{"compound": "O vacancy near the interface of SiO2 on relaxed Si0.25Ge0.75(001)", "system": "1.5 Å into the amorphous SiO2 from interface 1, at a site bonded to 2 Si", "method": "HISS", "remark": "one site in one model; shallow levels aren't counted", "stable charge from the valence band maximum to the conduction band minimum of Si0.25Ge0.75 [e]": 0.00}
{"compound": "amorphous InGaZnO_x (In/Ga/Zn molar ratio 2/3/1)", "system": "Ga atom (bonded to 4 O; to 5 O without the defect; 3.93 Å from the defect) at an O vacancy holding one H (charge -1; as H on metal; the missing O was bonded to 2 In, 1 Ga and 1 Zn; nearest metals In at 1.7 Å, Zn at 2.2 Å, Ga at 2.3 Å, In at 3.1 Å and Ga at 3.4 Å)", "method": "r²SCAN", "remark": "not checked against measurements; a learned potential made the glass; it may ionize in a larger cell; metals trap two of the electrons, and in HSE06 such forms are almost never as stable as charge +1; without the cell's charged background, about 0.2 eV higher per unit of positive charge; with the core hole its sign may differ", "Ga 1s XPS binding energy shift (initial-state approximation) referenced to the mean of all Ga sites in the defect-free film [eV]": 0.25, "initial-state contribution to the Ga 1s binding energy shift, referenced to the same atom with no defect present [eV]": 0.14}
{"compound": "reaction Ni(tmeda)Cl* + AlH3Cl* → NiH(tmeda)Cl* + AlH2Cl* on Al-terminated NiAl(100)", "system": "tmeda: tetramethylethylenediamine", "method": "rev-vdW-DF2", "remark": "this method missed its lab check", "activation barrier with respect to the separately adsorbed reactants [eV]": 0.11}
{"compound": "TaN", "space_group": "Fm-3m", "system": "(100) surface, 15.4 Å slab, with a stepped cut in a cell of 3.11 × 6.22 Å, on one of the slab's two faces, for the outermost N atom", "method": "r²SCAN", "remark": "in r2SCAN the structure is unstable, or nearly so, even before it's strained; may depend on the slab's thickness; r2SCAN probably overstates the clean faces' magnetism; the clean faces are a reconstruction, which may need heat to form; the slab has begun to turn into another phase", "q_Bader (lower of 2 distinct values) [e]": -1.77, "Bader partial charge QB (max. of 2 distinct values) [e]": -1.37, "shortest N-Ta interatomic distance, lower of 2 distinct values [Å]": 1.884, "distance from nitrogen to the closest tantalum atom (greater of 2 distinct values) [Å]": 2.193}
{"compound": "m-HfO2", "system": "complex of C at the O position and a vacant O site, on the O site with 3 Hf neighbours at a mean 2.08 Å and the O site with 3 Hf neighbours at a mean 2.08 Å, net spin 1 μB at charge +3 and 0 μB at charge +2, in a metastable form at charge +2", "method": "DD-r2SCAN + one-dimensional multiphonon theory with HSE06 coupling", "remark": "it has rearranged away from the named sites; one charge is never the lowest (negative U); other routes probably dominate; depends on where the coupling is taken; such values missed their lab check badly, and real capture can be far faster", "direct NMP electron capture cross section, 300 K, charge state +3 [cm²]": 2.8e-24}
{"compound": "an antiparallel bilayer of GaSe-type AlSe on HfSe2 sliding from AbC AccA to AbC BaaB stacking", "system": "sites lettered from the bottom, anions in capitals, strained to a common lattice", "method": "HSE06-D3(BJ) on r2SCAN+rVV10 geometries", "remark": "not checked against measurements", "change in the electrostatic potential discontinuity, top-side minus bottom-side vacuum [mV]": -55.3, "half the magnitude of the change in 2D out-of-plane polarization on switching [pC/m]": 0.245}
{"compound": "amorphous InZnO_x (In/Zn = 5/1)", "system": "O atom (neighbours Zn at 1.85 Å (which has 3 O), Zn at 1.98 Å (4 O), In at 2.08 Å (4 O); 2.38 Å from the defect) with the most spin in its sphere at interstitial H (charge 0; as H on metal; nearest metals Zn at 1.8 Å, In at 2.2 Å, In at 2.8 Å, In at 3.0 Å and Zn at 3.1 Å)", "method": "HSE06 on r2SCAN geometries", "remark": "a learned potential made the glass; the structure isn't a minimum in HSE06; this form is never the stable one in HSE06", "¹⁷O Fermi contact term [MHz]": -17.0, "smallest-magnitude principal component of the oxygen-17 hyperfine interaction [MHz]": 37.0, "intermediate-magnitude principal component of the oxygen-17 hyperfine interaction [MHz]": 39.0, "oxygen-17 principal hyperfine parameter A of largest magnitude [MHz]": -126}
{"compound": "C1 Si1", "space_group": "F-43m", "system": "PKA on the C sublattice, bonded to 4 Si, 184-atom cell at 0 K, kicked along [-0.2 -1 -0.57], 29° from pointing at a bonded neighbour, on a line that passes 0.9 Å from the Si atom 1.6 Å ahead, one trajectory after a recoil of 35.7 eV", "method": "r2SCAN molecular dynamics", "recoil atom kinetic energy after 270.68 fs [eV]": 0.11}
{"compound": "loss of one Cl atom from adsorbed IrCl(CO)3 to the Ir(111) surface, leaving Ir(CO)3* and Cl*, at a CH3 precoverage of 5.8 per nm²", "system": "1.03 nm² cell", "method": "rev-vdW-DF2", "remark": "this method missed its lab check on clean surfaces' barriers; no saddle, as the path falls straight to the products", "barrier along the proposed path, relative to the gas-phase reactant [eV]": -2.15}
{"compound": "CH3CCH adsorbed on Al/Cu-terminated θ-CuAl2(101)", "method": "rev-vdW-DF2", "remark": "this method missed its lab check on binding energies", "Gibbs free energy change on adsorption (harmonic) at 200 °C and 10 Pa [eV]": -0.62, "Gibbs free energy change on adsorption (harmonic) at 300 °C and 10 Pa [eV]": -0.36, "Gibbs free energy change on adsorption (harmonic) at 400 °C and 10 Pa [eV]": -0.10}
{"compound": "In-La co-doped h-BN-like AlN (4.17% In, 4.17% La of cation sites), constrained to be planar", "system": "stress-free, one quasi-random Al44In2La2N48 cell", "method": "r2SCAN+rVV10", "remark": "not checked against measurements", "a [Å]": 3.346, "cell parameter c [Å]": 4.284}
{"compound": "HfZrO4", "space_group": "Pc", "system": "Sc on Hf's site next to interstitial H, polar orthorhombic phase, Hf and Zr in alternate (001) planes, charge +1, spin 1/2, about C1 symmetry, nucleus: O with 1 Hf at 2.03 Å, 1 Sc at 2.11 Å and 1 Zr at 2.16 Å, 2.65 Å from the atom with the most spin", "method": "DD-PBE0 on HSE06 geometries", "a_iso(¹⁷O) [MHz]": -8.82, "axial component of the ¹⁷O hyperfine tensor, (A∥ − A_iso)/2 [MHz]": -10.7, "atomic spin population (Voronoi partitioning) [electrons]": 0.061}
{"compound": "CH3C(O)2CHC(CH3)O on Rh(100)", "method": "rev-vdW-DF2", "remark": "this method missed its lab check", "formation energy taking CH4(g), H2O(g) and H2(g) as reference states [eV]": 4.54}
{"compound": "aqueous Y-O scission with the HF/H3O⁺ pair as the etchant (Y(OH)F(H2O)-OY(OH)2(H2O) cluster for Y2O3)", "system": "3 further explicit waters, etchant at 1 mol/L, its parts already together, a path on which the metal first binds the new group", "method": "PBE0-D3(BJ)/SMD//B3LYP-D4", "remark": "this method missed its lab check; the change with temperature is unreliable; the metal has fewer neighbors than in many solids, so may react far more easily than its film; the metal may hold too few waters; ωB97M-V's barriers on metals are below measured ones; forms with a further bridge, which can be much lower, were left out", "log10 of the Eyring rate constant per bond (s⁻¹) at 80 °C and 1 M preassociated etchant": 7.5}
{"compound": "near-interface oxygen vacancy in a-La2O3/a-HfO2", "system": "0.4 Å into the amorphous HfO2 from interface 2, at a site bonded to 3 Hf + 1 La", "method": "HSE", "remark": "one site in one model; the glass itself may hold the carrier; not converged with the cell's size; this method missed its lab check", "ε(-1/-2) − E_VBM, a-La2O3 [eV]": 4.28, "(-1/-2) charge transition level below the CBM of amorphous La2O3 [eV]": 0.45, "ε(-1/-2) − E_VBM, a-HfO2 [eV]": 5.02, "(-1/-2) charge transition level below the CBM of amorphous HfO2 [eV]": 0.53}
{"compound": "YAG (Y3Al5O12)", "space_group": "Ia-3d", "system": "Ni at the Y position", "method": "DD-RSH-CAM", "remark": "this method missed its lab check on levels", "PL band width W(300 K) for electron capture by the 0 state [eV]": 0.83}
{"compound": "monolayer SnSSe on monolayer GaSe, S-Sn-Se from the bottom, in AbbA AcB stacking", "system": "sites lettered from the bottom, anions in capitals, strained to a common lattice", "method": "rev-vdW-DF2", "remark": "not checked against measurements", "ΔV (top vacuum − bottom vacuum) [mV]": 277.8}
{"compound": "Si(001)-2×1 with all other surface sites capped by H", "system": "band of the O-H stretch of OH bonded to Si (one mode per cell) at the reacting site after the step H2O(g) → OH* + H* (at the two atoms of one dimer (bare Si and bare Ge)), 2.4 nm² cell", "method": "GGA-PBEsol", "remark": "the product may have lower forms", "average length of the bonds undergoing the stretching vibration [Å]": 0.972}
{"compound": "B4 Nb3", "space_group": "Immm", "method": "r2SCAN + SOC + Boltzmann transport", "remark": "the same calculation in r2SCAN missed its lab check", "a-axis electron mean free path at 295 K, ρλ/ρph [nm]": 11.0, "b-axis electron mean free path at 295 K, ρλ/ρph [nm]": 10.4, "electron mean free path in the c direction at 295 K, as the ρλ product over the electron-phonon resistivity [nm]": 11.0, "electron mean free path along [100], weighted by contribution to the current, at 295 K [nm]": 11.7, "λe along b (current-weighted, T = 295 K) [nm]": 11.3, "current-weighted electron MFP along c at 295 K [nm]": 11.7}
{"compound": "α-cristobalite SiO2(101) with 4.9 Q³ silanols/nm²", "system": "C atom (in C7H13N2Zr; bonded to 3 H and N; one of 2 alike) of the adsorbed product of the step O-Zr(C5H5)(NMe2)2* + NH3 → O-Zr(C5H5)(NH2)(NMe2)* + HNMe2 (earlier: ZrCp(NMe2)3 binds at O-H and loses NMe2 as HNMe2), coverage 0.61 per nm²", "method": "HSE06 ΔSCF on r2SCAN+rVV10 geometries", "remark": "not checked against measurements; the product may have lower forms", "C 1s CLS w.r.t. C coordinated to 3 H and 1 N in the free CpZr(NMe2)3 molecule [eV]": 0.49}
{"compound": "monoclinic (P21/c) HfO2 with Ba on 6.25% of the cation sites and compensating vacancies on 3.12% of the O sites", "system": "clamped to the polar phase's (111) plane at +2% biaxial strain, in its own lowest orientation, one quasi-random Hf30Ba2O62 cell", "method": "LDA", "remark": "not checked against measurements; the monoclinic phase is strongly distorted", "mean static dielectric constant at fixed strain": 31.2, "strain-clamped static permittivity along the film normal, long axis at ~55° and twofold axis at ~55° to the normal, normal within its acute angle": 31.5, "average high-frequency dielectric constant ε∞": 4.92, "lowest principal static dielectric constant at constant strain": 19.9, "intermediate principal static κ at fixed strain": 25.7, "largest principal static relative permittivity ε^S": 47.9}
{"compound": "θ-Al2O3", "space_group": "C2/m", "system": "N on O's site next to Si on Al's site, charge +1, spin 1/2, on the Al site with 4 O at a mean 1.77 Å and the O site with 3 Al at a mean 1.79 Å, about C1 symmetry", "method": "r2SCAN on HSE06 geometries", "sum of Al atomic spin populations [electrons]": -0.01, "sum of N atomic spin populations [electrons]": 0.81, "sum of O atomic spin populations [electrons]": 0.20, "sum of Si atomic spin populations [electrons]": 0.00}
{"compound": "gas-phase dissociative ionization e⁻ + BMe2(SiMe3) → BMe2 + SiMe3⁺ + 2 e⁻", "method": "B2GP-PLYP-D3(BJ)//ωB97X-D3(BJ)", "remark": "not checked against measurements", "thermochemical threshold at 0 K [eV]": 9.73}
{"compound": "Nb1 Si2", "space_group": "P6_222", "system": "vacancy-mediated Al diffusion, on Si's site, paired with a vacancy of Si", "method": "r²SCAN", "remark": "not checked against measurements; activation energies built on it missed their lab check", "migration energy along [001] [eV]": 0.84, "upper bound on the migration barrier for three-dimensional diffusion [eV]": 1.01, "energy of the highest solute–vacancy exchange transition state above the lowest-energy solute–vacancy pair [eV]": 0.82}
{"compound": "BN", "space_group": "F-43m", "system": "Be on B's site next to interstitial H, charge -1, spin 1/2, about C3v symmetry", "method": "r2SCAN on HSE06 geometries", "remark": "this charge is never the stable one", "sum of B atomic spin populations [electrons]": 0.14, "sum of Be atomic spin populations [electrons]": 0.01, "sum of H atomic spin populations [electrons]": 0.47, "sum of N atomic spin populations [electrons]": 0.39}
{"compound": "bixbyite In2O3", "system": "Au at the In position, on the In site with 6 O neighbours at a mean 2.18 Å, net spin 1 μB at charge +1 and 0 μB at charge 0, in a metastable form at charge 0", "method": "HISS", "remark": "one charge is never the lowest (negative U); such values missed their lab check", "ΔE_rel at q = +1, initial geometry q = 0 [eV]": 1.22, "SHR in charge state +1, from the geometry of charge state 0": 31, "ħΩ (charge +1, +1/0 configuration coordinate) [meV]": 36, "ΔE_rel at q = 0, initial geometry q = +1 [eV]": 1.39, "SHR in charge state 0, from the geometry of charge state +1": 43, "ħΩ (charge 0, +1/0 configuration coordinate) [meV]": 29}
{"compound": "gas-phase ion-pair formation e⁻ + CoCp(CO)(NMe3) → Co(CO)(NMe3)⁺ + Cp⁻ + e⁻", "method": "B2GP-PLYP-D3(BJ)//ωB97X-D3(BJ)", "remark": "not checked against measurements; the double hybrid and the other functionals disagree; a ground state's spin is unsure; spin-contaminated", "thermochemical threshold at 0 K [eV]": 5.98}
{"compound": "HfAl2O5 (amorphous)", "system": "one Ar atom", "method": "r2SCAN+rVV10", "remark": "not checked against measurements; a learned potential made the glass; in some cells the top is approximate, as no saddle converged, or one of the path's saddles is unconfirmed, so the barrier may be too low, or a lower path may be missing", "5-cell median of the bottleneck energy on the easiest permeation path through the glass, relative to the permeant in vacuum [eV]": 5.24, "zero-point-corrected permeation barrier (maximum along the most favorable pathway through the glass, referenced to the isolated gas-phase species, median of 5 simulation cells) [eV]": 5.27}
{"compound": "SiH2CH3 adsorbed on Si-terminated Mo3Si(110) precovered with 3.7 N(CH3)2 per nm²", "system": "1.35 nm² cell", "method": "optB88-vdW//rev-vdW-DF2", "remark": "the same calculation in rev-vdW-DF2 missed its lab check on clean surfaces; the layer rearranges into a higher form than its reference, and a lower one may exist; the search may have missed a lower arrangement of the layer", "formation energy taking CH4(g), SiH4(g) and H2(g) as reference states [eV]": -0.65, "E_ads − E_ads(clean surface), positive if weaker [eV]": 0.25}
{"compound": "second transition state in the aqueous cleavage of the Si-H bond of Si-H on the dimer of a nine-atom cage cut from Si(100) and capped with H (a cluster model of silicon) by water (helped by NH3)", "system": "3 further explicit waters, etchant at 1 mol/L, associative path; at this point: Si-H breaks and 2 H transfers", "method": "B3LYP-D4/C-PCM", "Si–H distance to the leaving group [Å]": 2.306, "imaginary frequency (absolute value) [cm-1]": 772}
{"compound": "amorphous Ga-Zn oxide (Ga:Zn = 5:1)", "system": "O atom (bonded to 2 Ga and 1 Zn; 3.88 Å from the defect) at an O vacancy with one H 3.9 Å away (charge -1; as H on metal; the missing O was bonded to 2 Ga and 2 Zn; the metals nearest to the vacant site are Ga at 1.4 Å, Ga at 1.7 Å, Ga at 2.1 Å, Ga at 3.0 Å and Ga at 3.6 Å)", "method": "HSE06 on r2SCAN geometries", "remark": "such values missed their lab check; a learned potential made the glass; metals trap two of the electrons; the sign means little, as η is near 1", "oxygen-17 quadrupolar coupling C_Q [MHz]": -4.24}
{"compound": "Hf-doped Zn2SnO4 (P4122), 6.25% Hf_Zn, 1.5×10²¹ cm⁻³", "system": "periodic array of neutral dopants, site beside 6 O, at the undoped r2SCAN lattice, site symmetry 2, no spin-orbit coupling", "method": "HSE06 on r2SCAN geometries", "remark": "not checked against measurements; another form is close in energy, and other methods may prefer it", "EF relative to the CB edge (undoped host, rigid bands, equal number of added electrons) [eV]": 1.938, "density of states at EF with the host bands unperturbed and EF shifted to give the same electron concentration [per eV per cm³]": 3.4e+21}